Computed values

Rh2Co5Ni (space group R3m, no. 160), (11-20) face, 5.1 Å film by DFT-r2SCAN => magnetic moment 1.56 μ_B/atom
Zn3SeTe2 (space group Cc, no. 9) by PET-OMat-S (machine-learned potential) (remark: without LO-TO splitting) => highest phonon wavenumber at q = 0 (without LO–TO splitting) 194 cm-1
Sr2Bi2O2Te3 (space group C2/m, no. 12), neutral missing O atom (VO), 27-atom cell by DFT-HSE06 => calculated maximum gap around the Fermi energy 0.948 eV, calculated energy separation between the highest filled and lowest empty states 0.948 eV
Nb2Tl5S4Cl9 (space group Immm, no. 71), substitutional Si impurity at the Tl site (SiTl) (6-fold site), 1 in 10 by DFT-HSE06 (remark: doubtful: it includes the strain energy of another functional's geometry) => ΔE_sub 3.45 eV
Ti2MoAu (space group P4/mmm), (110) surface, 11.3 Å film by r²SCAN+SOC => density of states N(E) averaged over approximately E_F ± 0.2 eV 0.814 states/eV per atom
Mn2Sn3O8 (space group C2/m, no. 12), substitutional N impurity at the O site (NO) (next to 3 Sn), 1 in 16 by DFT-PBEsol => ΔE_sub 3.29 eV
NaLi3H12Si8O24 (space group P1, no. 1) by DFT-r2SCAN => average volume per atom 10.2 Å³ per atom
ZrV3C4 (space group R-3m), (11-20) surface, 7.5 Å film by DFT (LDA) => calculated band gap 0.00 eV
La5IrGa2 (space group Pbam, no. 55) by SevenNet-0 (machine-learned potential) (remark: without LO-TO splitting) => highest phonon wavenumber at q = 0 (without LO–TO splitting) 118 cm-1
RhNi3Al4 (space group P4/mmm, no. 123), (110) face, 8.2 Å film by DFT-r2SCAN => average nearest-neighbour interatomic distance 2.442 angstrom, height difference between the highest and lowest nuclei in the film 6.360 angstrom, separation of the closest pair of atoms 2.379 angstrom
Ba2AgAuAs2 (space group P-6m2, no. 187) by DFT-PBEsol => C33 71.99 GPa, C44 29.58 GPa, isotropic Poisson ratio (VRH) 0.251, aggregate compressional wave velocity V_P 3.651 km s⁻¹, transverse wave speed c_T in a polycrystalline solid 2.106 km s⁻¹, Debye temperature Θ_D from the average sound velocity 233.2 K
Ba2Pt3AuGa4 (space group P-4m2, no. 115) by DFT-r2SCAN => a-axis lattice constant 4.566 angstrom, unit-cell parameter c 10.29 angstrom